We ran r2SCAN meta-GGA on O2 Sc2 Sr1 (P4/nmm, tetragonal) and found that its energy of formation is -2.5 eV per atom.
When Fe1 Ga1 Ge1 Zn1 (P2_1/c, monoclinic) is calculated with r2SCAN meta-GGA, the energy of formation is 0.0 eV per atom.